Simulation summary

nitrogen substituting for oxygen in amorphous indium gallium zinc oxide (In:Ga:Zn = 2:1:2), at an O site originally bonded to Zn at 2.01 Å, In at 2.08 Å, In at 2.19 Å, In at 2.24 Å by HSE06 (relaxed in HSE06) (remark: a learned potential made the glass; not checked against measurements, and a related check on crystals missed; one site in one model) → E_CBM - E(1+/0) 0.28 eV, E_CBM - E(0/1-) 1.10 eV, E(1+/1-) - E_VBM 1.76 eV, E(1+/0) - E_VBM 2.17 eV, E(0/1-) - E_VBM 1.35 eV
interstitial molecular O₂ in low-density amorphous InGaZnO₄ (ρ = 5.53 g/cm³), at a site beside a void where it rests at charge 0 as a triplet O2 molecule, with O bonded to no metal, and O bonded to no metal by HISS (remark: a learned potential made the glass; not checked against measurements, and a related check on crystals missed; one site in one model; includes a lasting rearrangement of the glass) → E_CBM - E(0/2-) 1.11 eV, E_CBM - E(0/1-) 1.59 eV, E_CBM - E(1-/2-) 0.63 eV
interstitial O in amorphous In-Zn oxide (In:Zn = 2:1), at a site where it rests at charge 0 as a peroxide ion, with O bonded to Zn at 2.02 Å, In at 2.31 Å, and O bonded to In at 2.12 Å, Zn at 2.15 Å, Zn at 2.16 Å by HSE06 (relaxed in HSE06) (remark: a learned potential made the glass; not checked against measurements, and a related check on crystals missed; the RPA puts such levels lower in energy; one site in one model) → E_CBM - E(0/2-) 0.52 eV
interstitial O in a non-crystalline In-Ga-Zn mixed oxide (In:Ga:Zn = 2:1:1 by moles of metal), at a site where it rests at charge 0 as a peroxide ion, with O bonded to Ga at 1.87 Å, In at 2.22 Å, and O bonded to Zn at 2.12 Å, In at 2.13 Å, In at 2.50 Å by DD-PBE0 (remark: a learned potential made the glass; not checked against measurements, and a related check on crystals missed; one site in one model; includes a lasting rearrangement of the glass) → E_CBM - E(0/2-) 1.37 eV, E(0/2-) - E_VBM 1.94 eV
interstitial O in a non-crystalline In-Ga-Zn mixed oxide (In:Ga:Zn = 10:1:1 by moles of metal), at a site where it rests at charge 0 as a peroxide ion, with O bonded to In at 2.18 Å, In at 2.26 Å, and O bonded to In at 2.16 Å, In at 2.22 Å by DD-PBE0 (remark: a learned potential made the glass; not checked against measurements, and a related check on crystals missed; one site in one model) → E_CBM - E(0/2-) 0.80 eV, E(0/2-) - E_VBM 1.97 eV
chlorine substituting for oxygen in amorphous indium gallium zinc oxide (In:Ga:Zn = 1:2:1), at an O site originally bonded to Zn at 1.93 Å, Zn at 1.94 Å, Zn at 2.01 Å, Ga at 2.02 Å by r2SCAN meta-GGA (remark: a learned potential made the glass; not checked against measurements; one site in one model; in a larger cell the conduction band may take its electrons) → E_CBM - E(1+/1-) -1.28 eV
interstitial O in a non-crystalline In-Ga-Zn mixed oxide (In:Ga:Zn = 1:4:1 by moles of metal), at a site where it rests at charge 0 as a peroxide ion, with O bonded to Ga at 1.90 Å, Zn at 2.00 Å, and O bonded to Ga at 2.00 Å, Ga at 2.18 Å by HISS (remark: a learned potential made the glass; not checked against measurements, and a related check on crystals missed; a single hole may be bound too weakly; one site in one model) → E_CBM - E(0/1-) 2.52 eV, E_CBM - E(1-/2-) 2.06 eV, E(0/1-) - E_VBM 1.42 eV, E(1-/2-) - E_VBM 1.87 eV
one N atom replacing one O atom in amorphous Ga-Zn oxide (Ga:Zn atomic ratio 1:5), mean over sites by HISS (remark: a learned potential made the glass; not checked against measurements, and a related check on crystals missed; a single hole may be bound too weakly) → E_CBM - E(1+/0) 1.80 eV, E_CBM - E(0/1-) 1.18 eV, E(1+/0) - E_VBM 1.62 eV, E(0/1-) - E_VBM 2.24 eV
self-trapped holes (a peroxide at charge +2) in amorphous In-Ga-Zn oxide (In:Ga:Zn = 1:3:2), on atoms within a few Å of an O site at the top of the valence band, originally bonded to Ga at 1.84 Å, Ga at 1.86 Å, Zn at 1.97 Å by DD-PBE0 (remark: a learned potential made the glass; not checked against measurements, and a related check on crystals missed; a single hole may be bound too weakly; one site in one model) → E_CBM - E(2+/1+) 2.33 eV, E_CBM - E(1+/0) 2.74 eV, E(2+/1+) - E_VBM 1.65 eV, E(1+/0) - E_VBM 1.24 eV
O-vacancy defect in an a-In-Zn-O film composition of In:Zn = 1:3 (atomic), mean over sites by HISS (remark: a learned potential made the glass; not checked against measurements; leaves out sites that trap nothing, so probably too deep for the whole film; some of its traps are shallow in r2SCAN, and may ionise in a larger cell) → E_CBM - E(2+/0) -0.04 eV, CTL (+2/0) depth from the CBM, including any downhill hop at each charge -0.16 eV, +2/0 transition level below the conduction band, with both charges kept at one site 0.13 eV
Cl on O's site in amorphous Ga-Zn oxide (Ga:Zn = 1:1), at an O site originally bonded to Ga at 1.83 Å, Ga at 1.88 Å, Zn at 1.99 Å by r2SCAN meta-GGA (remark: a learned potential made the glass; not checked against measurements; one site in one model; includes a lasting rearrangement of the glass) → E_CBM - E(1+/1-) -0.30 eV
N on O's site in amorphous In-Ga oxide (In:Ga = 2:1), at an O site originally bonded to Ga at 1.87 Å, Ga at 1.92 Å, In at 2.24 Å by HSE06 hybrid DFT (remark: a learned potential made the glass; not checked against measurements, and a related check on crystals missed; a single hole may be bound too weakly; one site in one model; may include the glass's own relaxation) → E_CBM - E(1+/0) -0.35 eV, E_CBM - E(0/1-) 0.85 eV, E(1+/0) - E_VBM 2.78 eV, E(0/1-) - E_VBM 1.59 eV
substitutional Sb on the N site (Sb_N) in freestanding monolayer h-BN by r2SCAN+rVV10 (remark: the conduction band edge is a weakly bound state; such values missed their lab check) → E_CBM - E(1+/0) 5.59 eV, E_CBM - E(0/1-) 0.33 eV
N on O's site in amorphous In-Zn oxide (In:Zn = 5:1), at an O site originally bonded to In at 2.09 Å, In at 2.10 Å, In at 2.16 Å by HSE06 (relaxed in HSE06) (remark: a learned potential made the glass; not checked against measurements, and a related check on crystals missed; one site in one model; may include the glass's own relaxation) → E_CBM - E(1+/0) -0.33 eV, E_CBM - E(0/1-) 0.76 eV, E(1+/1-) - E_VBM 1.77 eV, E(1+/0) - E_VBM 2.31 eV, E(0/1-) - E_VBM 1.23 eV
N on O's site in amorphous In-Ga oxide (In:Ga = 1:5), at an O site originally bonded to Ga at 1.84 Å, Ga at 1.84 Å, Ga at 1.92 Å by HSE06 hybrid DFT (remark: a learned potential made the glass; not checked against measurements, and a related check on crystals missed; a single hole may be bound too weakly; one site in one model; includes a lasting rearrangement of the glass) → E_CBM - E(1+/0) 0.88 eV, E(1+/0) - E_VBM 2.33 eV
interstitial O in a non-crystalline In-Ga-Zn mixed oxide (In:Ga:Zn = 2:1:3 by moles of metal), at a site where it rests at charge 0 as a peroxide ion, with O bonded to Zn at 1.95 Å, Zn at 1.97 Å, Zn at 2.43 Å, and O bonded to Zn at 1.95 Å, In at 2.22 Å by HSE06 (relaxed in HSE06) (remark: a learned potential made the glass; not checked against measurements, and a related check on crystals missed; one site in one model; a lower form of another sort isn't counted) → E_CBM - E(0/1-) 0.03 eV, E_CBM - E(1-/2-) 1.45 eV, E(0/1-) - E_VBM 2.26 eV, E(1-/2-) - E_VBM 0.83 eV